Computed values

Within r2SCAN+rVV10 and r2SCAN, Al2SbAs in I-42d is found to have an elastic constant (C11) of 101 GPa, an elastic constant (C12) of 49.2 GPa, an elastic constant (C13) of 49.5 GPa, an elastic constant (C33) of 100 GPa, an elastic constant (C44) of 49.0 GPa and an elastic constant (C66) of 48.7 GPa.

SrNiTeO6 in P312 was studied in r2SCAN+U, where its elastic constant (C11) equals 241 GPa, its elastic constant (C12) equals 98.8 GPa, its elastic constant (C13) equals 62.1 GPa, its elastic constant (C33) equals 135 GPa, its elastic constant (C44) equals 45.7 GPa and its elastic constant (C15) equals -18.3 GPa.

InAlSeS2 in Cmc21 was studied in r2SCAN+rVV10 and r2SCAN, where its elastic constant (C11) equals 106 GPa, its elastic constant (C12) equals 19.0 GPa, its elastic constant (C13) equals 31.2 GPa, its elastic constant (C22) equals 37.6 GPa, its elastic constant (C23) equals 13.7 GPa and its elastic constant (C33) equals 124 GPa.

brownmillerite-type Sr2In2O5 was studied in DFT-r2SCAN, where its elastic constant (C11) equals 161 GPa, its elastic constant (C12) equals 91.7 GPa, its elastic constant (C13) equals 76.3 GPa, its elastic constant (C22) equals 185 GPa, its elastic constant (C23) equals 72.0 GPa and its elastic constant (C33) equals 174 GPa.

Within DFT-r2SCAN, CaZn2Si2O7·H2O in Aea2 is found to have an elastic constant (C44) of 42.1 GPa, an elastic constant (C55) of 47.9 GPa and an elastic constant (C66) of 37.2 GPa.

Within r2SCAN+rVV10 and PBEsol+U, Ba3V2Se3S4 in P63 is found to have an elastic constant (C11) of 50.2 GPa, an elastic constant (C12) of 29.6 GPa, an elastic constant (C13) of 25.8 GPa, an elastic constant (C33) of 62.6 GPa and an elastic constant (C44) of 20.4 GPa.

Within DFT-r2SCAN, Ag2In2GeS6 in Cc is found to have an elastic constant (C46) of -4.2 GPa.

CuZnV2O7 in C2 was studied in r2SCAN and HSE06, where its elastic constant (C46) equals -6.5 GPa.

Ca2MgBiSb in Cmc21 was studied in r2SCAN+rVV10 and r2SCAN, where its elastic constant (C11) equals 92.3 GPa, its elastic constant (C12) equals 31.6 GPa, its elastic constant (C13) equals 25.0 GPa, its elastic constant (C22) equals 70.4 GPa, its elastic constant (C23) equals 19.2 GPa and its elastic constant (C33) equals 41.0 GPa.

KSe3 in C2 was studied in r2SCAN+rVV10 and r2SCAN, where its elastic constant (C46) equals -1.3 GPa.

RbBe2F5 in C2 was studied in DFT-r2SCAN, where its elastic constant (C46) equals -5.2 GPa.

NaZnSiO3(OH) in P212121 was studied in DFT-r2SCAN, where its elastic constant (C11) equals 127 GPa, its elastic constant (C12) equals 42.5 GPa, its elastic constant (C13) equals 46.7 GPa, its elastic constant (C22) equals 120 GPa, its elastic constant (C23) equals 55.7 GPa and its elastic constant (C33) equals 120 GPa.

Within r2SCAN and HSE06, AlB12C2 in Cm is found to have an elastic constant (C44) of 225 GPa, an elastic constant (C55) of 204 GPa, an elastic constant (C66) of 183 GPa, an elastic constant (C15) of 4.6 GPa, an elastic constant (C25) of 14.1 GPa and an elastic constant (C35) of 58.6 GPa.

SrLaGa3O7 in Cmm2 was studied in DFT-r2SCAN, where its elastic constant (C11) equals 208 GPa, its elastic constant (C12) equals 70.6 GPa, its elastic constant (C13) equals 73.7 GPa, its elastic constant (C22) equals 178 GPa, its elastic constant (C23) equals 62.3 GPa and its elastic constant (C33) equals 176 GPa.

Within DFT-r2SCAN, Sr6Y2Al4O15 in C2 is found to have an elastic constant (C46) of 3.9 GPa.

Within r2SCAN+U+rVV10 and HSE06, MoOF3 in Cm is found to have an elastic constant (C44) of 27.5 GPa, an elastic constant (C55) of 113 GPa, an elastic constant (C66) of 27.0 GPa, an elastic constant (C15) of 28.2 GPa, an elastic constant (C25) of -0.6 GPa and an elastic constant (C35) of 29.8 GPa.